Simulation summary

CaMnO₂ (R3̄m)
functional: r2SCAN
formation enthalpy: -2.52 eV per atom